First-principles data

Ca2Gd2NiMnO8 (space group Cm, #8) by r²SCAN+U shifted to the HSE06 gap => direct absorption onset at α = 1 μm⁻¹ 2.86 eV, calculated absorption onset relative to the band gap 0.06 eV, direct absorption onset at α = 10 μm⁻¹ 3.09 eV, direct absorption coefficient at 589 nm 0.00 per μm, photovoltaic efficiency limit of a 0.5 μm film from direct optical transitions 6.2 %
KNa2YCl6 (space group R3) by r²SCAN+rVV10 shifted to the HSE06 gap => direct absorption onset at α = 1 μm⁻¹ 6.85 eV, calculated absorption onset relative to the band gap 0.00 eV, direct absorption onset at α = 10 μm⁻¹ 6.91 eV, direct absorption coefficient at 589 nm 0.00 per μm, photovoltaic efficiency limit of a 0.5 μm film from direct optical transitions 0.0 %
double perovskite Ca2GaTaO6 by r²SCAN shifted to the HSE06 gap => direct absorption onset at α = 1 μm⁻¹ 6.24 eV, calculated absorption onset relative to the band gap 0.17 eV, direct absorption onset at α = 10 μm⁻¹ 6.33 eV, direct absorption coefficient at 589 nm 0.00 per μm, photovoltaic efficiency limit of a 0.5 μm film from direct optical transitions 0.0 %
rubidium calcium indium chloride (RbCaInCl4) (space group I4mm, #107) by r²SCAN+rVV10 shifted to the HSE06 gap => direct absorption onset at α = 1 μm⁻¹ 4.47 eV, calculated absorption onset relative to the band gap 0.00 eV, direct absorption onset at α = 10 μm⁻¹ 4.54 eV, direct absorption coefficient at 589 nm 0.00 per μm, photovoltaic efficiency limit of a 0.5 μm film from direct optical transitions 0.0 %
Hg2VO3(PO4) (space group Cm) by r²SCAN shifted to the HSE06 gap => direct absorption onset at α = 1 μm⁻¹ 3.90 eV, calculated absorption onset relative to the band gap 0.52 eV, direct absorption onset at α = 10 μm⁻¹ 3.94 eV, direct absorption coefficient at 589 nm 0.00 per μm, photovoltaic efficiency limit of a 0.5 μm film from direct optical transitions 0.1 %
C18H16N4O (space group C2/c) by r²SCAN+rVV10 shifted to the HSE06 gap => direct absorption onset at α = 1 μm⁻¹ 3.80 eV, calculated absorption onset relative to the band gap 0.07 eV, direct absorption onset at α = 10 μm⁻¹ 3.80 eV, direct absorption coefficient at 589 nm 0.00 per μm, photovoltaic efficiency limit of a 0.5 μm film from direct optical transitions 0.3 %
NaSb3O4Cl2 (space group Amm2, #38) by r²SCAN shifted to the HSE06 gap => direct absorption onset at α = 1 μm⁻¹ 3.49 eV, calculated absorption onset relative to the band gap 0.68 eV, direct absorption onset at α = 10 μm⁻¹ 4.22 eV, direct absorption coefficient at 589 nm 0.00 per μm, photovoltaic efficiency limit of a 0.5 μm film from direct optical transitions 1.0 %
CaMnTeO6 (space group P-31c, #163) by r²SCAN+U shifted to the HSE06 gap => direct absorption onset at α = 1 μm⁻¹ 4.36 eV, calculated absorption onset relative to the band gap 0.05 eV, direct absorption onset at α = 10 μm⁻¹ 4.52 eV, direct absorption coefficient at 589 nm 0.00 per μm, photovoltaic efficiency limit of a 0.5 μm film from direct optical transitions 0.0 %
laurionite (lead hydroxychloride) by r²SCAN shifted to the HSE06 gap+SOC => direct absorption onset at α = 1 μm⁻¹ 4.15 eV, calculated absorption onset relative to the band gap 0.04 eV, direct absorption onset at α = 10 μm⁻¹ 4.54 eV, direct absorption coefficient at 589 nm 0.00 per μm, photovoltaic efficiency limit of a 0.5 μm film from direct optical transitions 0.0 %
BaAu2F12 (space group P-4m2) by r²SCAN+rVV10 shifted to the HSE06 gap => direct absorption onset at α = 1 μm⁻¹ 4.13 eV, calculated absorption onset relative to the band gap 0.14 eV, direct absorption onset at α = 10 μm⁻¹ 4.35 eV, direct absorption coefficient at 589 nm 0.00 per μm, photovoltaic efficiency limit of a 0.5 μm film from direct optical transitions 0.0 %
neodymium tantalate (NdTaO4) (space group P21/c, #14) by r²SCAN shifted to the HSE06 gap (remark: 4f levels left out) => direct absorption onset at α = 1 μm⁻¹ 5.35 eV, calculated absorption onset relative to the band gap 0.14 eV, direct absorption onset at α = 10 μm⁻¹ 5.62 eV, direct absorption coefficient at 589 nm 0.00 per μm, photovoltaic efficiency limit of a 0.5 μm film from direct optical transitions 0.0 %
Nd2Ti3O8Cl2 (space group Pbcn) by r²SCAN shifted to the HSE06 gap (remark: 4f levels left out) => direct absorption onset at α = 1 μm⁻¹ 4.69 eV, calculated absorption onset relative to the band gap 0.02 eV, direct absorption onset at α = 10 μm⁻¹ 5.28 eV, direct absorption coefficient at 589 nm 0.00 per μm, photovoltaic efficiency limit of a 0.5 μm film from direct optical transitions 0.0 %
MgZn3S4 (space group I-42m) by r²SCAN shifted to the HSE06 gap => direct absorption onset at α = 1 μm⁻¹ 3.64 eV, calculated absorption onset relative to the band gap 0.02 eV, direct absorption onset at α = 10 μm⁻¹ 4.71 eV, direct absorption coefficient at 589 nm 0.00 per μm, photovoltaic efficiency limit of a 0.5 μm film from direct optical transitions 0.7 %
C14H12CoF2O6 (space group P21/c) by r²SCAN+rVV10 shifted to the HSE06 gap => direct absorption onset at α = 1 μm⁻¹ 4.88 eV, calculated absorption onset relative to the band gap 0.63 eV, direct absorption onset at α = 10 μm⁻¹ 5.96 eV, direct absorption coefficient at 589 nm 0.00 per μm, photovoltaic efficiency limit of a 0.5 μm film from direct optical transitions 0.0 %
RbY(TeO3)2 (space group Pnma, #62) by r²SCAN shifted to the HSE06 gap => direct absorption onset at α = 1 μm⁻¹ 4.63 eV, calculated absorption onset relative to the band gap 0.34 eV, direct absorption onset at α = 10 μm⁻¹ 4.85 eV, direct absorption coefficient at 589 nm 0.00 per μm, photovoltaic efficiency limit of a 0.5 μm film from direct optical transitions 0.0 %
TiF4 (space group P-1) by r²SCAN+rVV10 shifted to the HSE06 gap => direct absorption onset at α = 1 μm⁻¹ 7.37 eV, calculated absorption onset relative to the band gap 0.02 eV, direct absorption onset at α = 10 μm⁻¹ 7.43 eV, direct absorption coefficient at 589 nm 0.00 per μm, photovoltaic efficiency limit of a 0.5 μm film from direct optical transitions 0.0 %
Li2TlI2Br (space group P-4m2, #115) by r²SCAN+rVV10 shifted to the HSE06 gap => direct absorption onset at α = 1 μm⁻¹ 4.20 eV, calculated absorption onset relative to the band gap 0.52 eV, direct absorption onset at α = 10 μm⁻¹ 4.47 eV, direct absorption coefficient at 589 nm 0.00 per μm, photovoltaic efficiency limit of a 0.5 μm film from direct optical transitions 0.0 %
Na2ThTeO6 (space group R-3, #148) by r²SCAN shifted to the HSE06 gap => direct absorption onset at α = 1 μm⁻¹ 5.51 eV, calculated absorption onset relative to the band gap 0.37 eV, direct absorption onset at α = 10 μm⁻¹ 5.84 eV, direct absorption coefficient at 589 nm 0.00 per μm, photovoltaic efficiency limit of a 0.5 μm film from direct optical transitions 0.0 %
C13H15NO6 (space group P-1, #2) by r²SCAN+rVV10 shifted to the HSE06 gap => direct absorption onset at α = 1 μm⁻¹ 3.87 eV, calculated absorption onset relative to the band gap 0.16 eV, direct absorption onset at α = 10 μm⁻¹ 4.71 eV, direct absorption coefficient at 589 nm 0.00 per μm, photovoltaic efficiency limit of a 0.5 μm film from direct optical transitions 0.1 %
rubidium tin bromide (Rb2SnBr4) (space group Cmmm, #65) by r²SCAN+rVV10 shifted to the HSE06 gap => direct absorption onset at α = 1 μm⁻¹ 3.71 eV, calculated absorption onset relative to the band gap 0.34 eV, direct absorption onset at α = 10 μm⁻¹ 4.37 eV, direct absorption coefficient at 589 nm 0.00 per μm, photovoltaic efficiency limit of a 0.5 μm film from direct optical transitions 0.5 %
LiCd4Ge5O14(OH) (space group P-1, #2) by r²SCAN shifted to the HSE06 gap => direct absorption onset at α = 1 μm⁻¹ 4.22 eV, calculated absorption onset relative to the band gap 0.55 eV, direct absorption onset at α = 10 μm⁻¹ 5.10 eV, direct absorption coefficient at 589 nm 0.00 per μm, photovoltaic efficiency limit of a 0.5 μm film from direct optical transitions 0.0 %
Ba2CaC6O6N6 (space group R-3, #148) by r²SCAN shifted to the HSE06 gap => direct absorption onset at α = 1 μm⁻¹ 6.06 eV, calculated absorption onset relative to the band gap 0.03 eV, direct absorption onset at α = 10 μm⁻¹ 6.10 eV, direct absorption coefficient at 589 nm 0.00 per μm, photovoltaic efficiency limit of a 0.5 μm film from direct optical transitions 0.0 %
ordered Sr0.5Ca0.5HfO3 (space group Pmc21, #26) by r²SCAN shifted to the HSE06 gap => direct absorption onset at α = 1 μm⁻¹ 6.13 eV, calculated absorption onset relative to the band gap 0.13 eV, direct absorption onset at α = 10 μm⁻¹ 6.44 eV, direct absorption coefficient at 589 nm 0.00 per μm, photovoltaic efficiency limit of a 0.5 μm film from direct optical transitions 0.0 %
cesium yttrium manganese iodide (CsYMnI6) (space group P312, #149) by r²SCAN+U+rVV10 shifted to the HSE06 gap => direct absorption onset at α = 1 μm⁻¹ 3.97 eV, calculated absorption onset relative to the band gap 0.11 eV, direct absorption onset at α = 10 μm⁻¹ 4.41 eV, direct absorption coefficient at 589 nm 0.00 per μm, photovoltaic efficiency limit of a 0.5 μm film from direct optical transitions 0.1 %
K4(H2P2O7)2·H2O (space group C2/c, #15) by r²SCAN shifted to the HSE06 gap => direct absorption onset at α = 1 μm⁻¹ 7.95 eV, calculated absorption onset relative to the band gap 0.83 eV, direct absorption onset at α = 10 μm⁻¹ 8.98 eV, direct absorption coefficient at 589 nm 0.00 per μm, photovoltaic efficiency limit of a 0.5 μm film from direct optical transitions 0.0 %
cesium silver lead chloride (CsAgPb2Cl6) (space group P1, #1) by r²SCAN shifted to the HSE06 gap+SOC => direct absorption onset at α = 1 μm⁻¹ 2.86 eV, calculated absorption onset relative to the band gap 0.12 eV, direct absorption onset at α = 10 μm⁻¹ 3.46 eV, direct absorption coefficient at 589 nm 0.00 per μm, photovoltaic efficiency limit of a 0.5 μm film from direct optical transitions 5.6 %
lanthanum bismuth titanium oxide (LaBi7Ti6O24) (space group P1, #1) by r²SCAN shifted to the HSE06 gap+SOC => direct absorption onset at α = 1 μm⁻¹ 4.13 eV, calculated absorption onset relative to the band gap 0.45 eV, direct absorption onset at α = 10 μm⁻¹ 4.42 eV, direct absorption coefficient at 589 nm 0.00 per μm, photovoltaic efficiency limit of a 0.5 μm film from direct optical transitions 0.0 %
strontium metaphosphate (SrP2O6) (space group P21/c, #14) by r²SCAN shifted to the HSE06 gap => direct absorption onset at α = 1 μm⁻¹ 8.23 eV, calculated absorption onset relative to the band gap 0.75 eV, direct absorption onset at α = 10 μm⁻¹ 9.20 eV, direct absorption coefficient at 589 nm 0.00 per μm, photovoltaic efficiency limit of a 0.5 μm film from direct optical transitions 0.0 %
AcCoSeO6 (space group P312, #149) by r²SCAN+U shifted to the HSE06 gap => direct absorption onset at α = 1 μm⁻¹ 4.49 eV, calculated absorption onset relative to the band gap 0.31 eV, direct absorption onset at α = 10 μm⁻¹ 4.76 eV, direct absorption coefficient at 589 nm 0.00 per μm, photovoltaic efficiency limit of a 0.5 μm film from direct optical transitions 0.0 %
Ca3Ag2F8 (space group P2/m) by r²SCAN shifted to the HSE06 gap => direct absorption onset at α = 1 μm⁻¹ 4.41 eV, calculated absorption onset relative to the band gap 0.36 eV, direct absorption onset at α = 10 μm⁻¹ 7.26 eV, direct absorption coefficient at 589 nm 0.00 per μm, photovoltaic efficiency limit of a 0.5 μm film from direct optical transitions 0.0 %
LaBN2 (space group R-3c, #167) by r²SCAN shifted to the HSE06 gap => direct absorption onset at α = 1 μm⁻¹ 3.34 eV, calculated absorption onset relative to the band gap 0.25 eV, direct absorption onset at α = 10 μm⁻¹ 4.10 eV, direct absorption coefficient at 589 nm 0.00 per μm, photovoltaic efficiency limit of a 0.5 μm film from direct optical transitions 1.9 %
Ba2(HF)3(AsF6)(BF4)2F (space group P63/mmc, #194) by r²SCAN shifted to the HSE06 gap => direct absorption onset at α = 1 μm⁻¹ 8.89 eV, calculated absorption onset relative to the band gap 0.63 eV, direct absorption onset at α = 10 μm⁻¹ 9.21 eV, direct absorption coefficient at 589 nm 0.00 per μm, photovoltaic efficiency limit of a 0.5 μm film from direct optical transitions 0.0 %